Computed values

La₃CaAu in #221; HSE06; density of states within about 0.2 eV of the Fermi level 2.249 states/eV per atom
Hf₂ZrPd₃Zn₆ in #44; r²SCAN+rVV10; formation energy -0.46 eV per atom
PoSe₂ in #12; rVV10 (remark: doubtful: it relaxed to a cell whose proportions differ from the given one's by over 8%); bulk modulus 35 GPa
Mg₅S₂SeTe₂ in #160; PET-OMat-S (machine-learned potential); elastic constant C44 11.80 GPa; Poisson's ratio (Hill average) 0.345; longitudinal speed of sound in a polycrystal 4.457 km/s; transverse speed of sound in a polycrystal 2.167 km/s; elastic Debye temperature 238.4 K